DFT results

With PET-OMat-S+D3(BJ) (machine-learned potential), we obtain for CdGaAsSe (#160) a G_VRH of 24.82 GPa, a modulus of elasticity (Hill average) of 64.88 GPa, an elastic stiffness coefficient c11 of 89.13 GPa, an elastic stiffness coefficient c12 of 35.35 GPa, an elastic stiffness coefficient c13 of 36.22 GPa and an elastic stiffness coefficient c33 of 114.2 GPa.
With PET-MAD-S 1.6 (machine-learned potential), we obtain for LaInAl3 (I4mm) a G_VRH of 28.88 GPa, a modulus of elasticity (Hill average) of 76.69 GPa, an elastic stiffness coefficient c11 of 117.0 GPa, an elastic stiffness coefficient c12 of 50.19 GPa, an elastic stiffness coefficient c13 of 52.79 GPa and an elastic stiffness coefficient c33 of 122.0 GPa.
Calculations on Y2SnN2 (#139) with MACE-MPA-0 (machine-learned potential) (remark: doubtful: it relaxed to a cell whose proportions differ from the given one's by over 8%) yield a G_VRH of 25.55 GPa, a modulus of elasticity (Hill average) of 67.45 GPa, an elastic stiffness coefficient c11 of 242.7 GPa, an elastic stiffness coefficient c12 of 48.32 GPa, an elastic stiffness coefficient c13 of 39.62 GPa and an elastic stiffness coefficient c33 of 38.36 GPa.
Calculations on WRhCu2 (#123) with PET-MAD-S 1.6 (machine-learned potential) yield a G_VRH of 26.28 GPa, a modulus of elasticity (Hill average) of 75.45 GPa, an elastic stiffness coefficient c11 of 235.0 GPa, an elastic stiffness coefficient c12 of 232.4 GPa, an elastic stiffness coefficient c13 of 168.5 GPa and an elastic stiffness coefficient c33 of 196.8 GPa.
Calculations on CdZn3TeSSe2 (#38) with MACE-MPA-0 (machine-learned potential) yield a G_VRH of 18.40 GPa, a modulus of elasticity (Hill average) of 48.63 GPa, a highest Γ-point phonon frequency of the simulation cell of 237.4 cm-1, a ΔE_mix vs. Amm2 CdZn3S2Se2 and Amm2 CdZn3Te2Se2 of 58.03 meV/atom, a ν (Hill average) of 0.322 and a longitudinal sound speed in the polycrystalline material of 3.733 km/s.
Calculations on MgTi5Al2 (#65) with EAM (force field) yield a G_VRH of 19.59 GPa, a modulus of elasticity (Hill average) of 54.25 GPa, a highest Γ-point phonon frequency of the simulation cell of 335.6 cm-1, a ΔE_mix vs. I4/mmm Ti3Al and I4/mmm Mg3Al of 41.19 meV/atom, a ν (Hill average) of 0.385 and a longitudinal sound speed in the polycrystalline material of 5.419 km/s.
With GGA-PBEsol, we obtain for YAgTiS4 (#74) a G_VRH of 24.82 GPa, a modulus of elasticity (Hill average) of 66.95 GPa, a ν (Hill average) of 0.349, a longitudinal sound speed in the polycrystalline material of 5.062 km/s, a speed of sound (shear waves, polycrystal) of 2.440 km/s and a Θ_D (elastic) of 295.0 K.
Calculations on La2Bi2O4SeS (#6) with MACE-MPA-0 (machine-learned potential) yield a G_VRH of 20.88 GPa, a modulus of elasticity (Hill average) of 56.31 GPa, a highest Γ-point phonon frequency of the simulation cell of 409.0 cm-1, a ΔE_mix vs. P21/m LaBiO2Se and P21/m LaBiO2S of 1.724 meV/atom, a ν (Hill average) of 0.348 and a longitudinal sound speed in the polycrystalline material of 3.612 km/s.